Calculated properties

amorphous InGaZnO4 of low density (5.24 g/cm³), In atom (bonded to 5 O; 3.00 Å from the defect) at an O vacancy holding one H (charge -1; as H on metal; the missing O was bonded to 2 Ga and 1 Zn; nearest metals Zn at 1.5 Å, Ga at 1.7 Å, Ga at 2.1 Å, In at 3.3 Å and In at 3.8 Å) by HSE06 on r2SCAN geometries (remark: such values missed their lab check, which had only other elements; a learned potential made the glass; metals trap two of the electrons, and in HSE06 such forms are almost never as stable as charge +1; the sign means little, as η is near 1) → quadrupole coupling constant C_Q of ¹¹⁵In -255 MHz